First-principles data

formula & space group & case & method & remark & result \\
\hline
GaSb & F-43m, cubic & primary knock-on antimony atom, single 11.9 eV recoil event, 4 Ga nearest neighbours, 144-atom supercell at 0 K, initial velocity ~3° from [111] and 68° from the vector to one of those neighbours, aimed to miss the Ga atom 4.5 Å ahead by 2.3 Å & r2SCAN molecular dynamics & - & kinetic energy of the struck atom (at 7.8 fs) 11.49 eV; kinetic energy of the struck atom (at 10.44 fs) 11.24 eV; kinetic energy of the struck atom (at 15.8 fs) 10.67 eV; kinetic energy of the struck atom (at 24.12 fs) 9.87 eV; kinetic energy of the struck atom (at 35.7 fs) 8.95 eV; kinetic energy of the struck atom (at 51.2 fs) 7.16 eV \\
BN & - & primary knock-on nitrogen atom, h-BN structure, bonded to 3 B, 192-atom cell, 0 K, r2SCAN+rVV10 lattice parameters, PKA direction [1 -0.27 -0.73 -0.74] in four-index notation, 64° off-bond, 0.7 Å impact parameter on the B atom 4.0 Å ahead, individual trajectory, recoil energy 29.7 eV & r2SCAN molecular dynamics & - & kinetic energy of the struck atom (at 26.34 fs) 1.50 eV; kinetic energy of the struck atom (at 40.08 fs) 2.01 eV; kinetic energy of the struck atom (at 58.44 fs) 0.37 eV; kinetic energy of the struck atom (at 87.14 fs) 0.05 eV; kinetic energy of the struck atom (at 130.48 fs) 0.02 eV; kinetic energy of the struck atom (at 195.22 fs) 0.13 eV \\
AlSb & F-43m, cubic & primary knock-on antimony atom, primary knock-on atom with 4 bonds to Al, given 14.3 eV of kinetic energy along [1 0.08 0.09], 55° from head-on with a bonded neighbor, aimed 1.6 Å wide of the Al atom 4.9 Å ahead, one 144-atom simulation at 0 K & r2SCAN molecular dynamics & - & kinetic energy of the struck atom (at 79.24 fs) 4.52 eV; kinetic energy of the struck atom (at 116.91 fs) 1.42 eV; kinetic energy of the struck atom (at 170.47 fs) 0.35 eV; kinetic energy of the struck atom (at 258.13 fs) 0.22 eV; kinetic energy of the struck atom (at 384.74 fs) 0.24 eV; kinetic energy of the struck atom (at 574.66 fs) 0.13 eV \\
ordered In0.5Ga0.5As & - & primary knock-on indium atom, CuAu-ordered zinc blende, PKA bonded to 4 As, 144-atom supercell, 0 K, recoil ≈3° off [111], 2° from the nearest bond direction, impact parameter 0.1 Å to the As atom 2.6 Å ahead, single trajectory at E_PKA = 10.9 eV & r2SCAN molecular dynamics & - & kinetic energy of the struck atom (at 75.88 fs) 0.02 eV; kinetic energy of the struck atom (at 114.81 fs) 0.03 eV; kinetic energy of the struck atom (at 167.12 fs) 0.18 eV; kinetic energy of the struck atom (at 249.62 fs) 0.00 eV; kinetic energy of the struck atom (at 377.12 fs) 0.09 eV; kinetic energy of the struck atom (at 557.12 fs) 0.30 eV \\
GaP & F-43m, cubic & primary knock-on phosphorus atom, 14.3 eV PKA bonded to 4 Ga, 144-atom supercell, 0 K, recoil along [0.75 0.4 1], 54° from the direction to a bonded neighbor, impact parameter 1.3 Å relative to the P atom 3.6 Å ahead, single trajectory & r2SCAN molecular dynamics & - & kinetic energy of the struck atom (at 3.59 fs) 13.70 eV; kinetic energy of the struck atom (at 6.04 fs) 12.83 eV; kinetic energy of the struck atom (at 8.59 fs) 11.83 eV; kinetic energy of the struck atom (at 12.6 fs) 10.51 eV; kinetic energy of the struck atom (at 18.29 fs) 9.35 eV; kinetic energy of the struck atom (at 26.01 fs) 7.06 eV \\
Si2N2O & - & primary knock-on silicon atom, sinoite structure, c < b < a, PKA bonded to 3 N and 1 O, 200-atom cell, 0 K, recoil along [-1 -0.34 0.94], 36° from the nearest bond direction, impact parameter 0.9 Å to the N atom 3.8 Å ahead, single trajectory at E_PKA = 32.6 eV & r2SCAN molecular dynamics & - & kinetic energy of the struck atom (at 3.76 fs) 25.14 eV; kinetic energy of the struck atom (at 5.31 fs) 20.05 eV; kinetic energy of the struck atom (at 7.89 fs) 15.86 eV; kinetic energy of the struck atom (at 10.9 fs) 13.52 eV; kinetic energy of the struck atom (at 16.58 fs) 11.04 eV; kinetic energy of the struck atom (at 24.26 fs) 8.94 eV \\
ZnGaInO4 & - & primary knock-on oxygen atom, layered, Ga/Zn-ordered structure, axes b < a < c, bonded to 3 In and 1 Zn, 182-atom cell at 0 K, kicked along [-0.12 -1 0.98], 48° from pointing at a bonded neighbour, on a line that passes 0.6 Å from the Ga atom 4.5 Å ahead, one trajectory after a recoil of 15.7 eV & r2SCAN molecular dynamics & may be off, as a trajectory didn't conserve energy well & kinetic energy of the struck atom (at 28.19 fs) 3.21 eV; kinetic energy of the struck atom (at 41.06 fs) 1.09 eV; kinetic energy of the struck atom (at 62.84 fs) 0.16 eV; kinetic energy of the struck atom (at 93.63 fs) 0.06 eV; kinetic energy of the struck atom (at 138.73 fs) 0.04 eV; kinetic energy of the struck atom (at 209.39 fs) 0.04 eV \\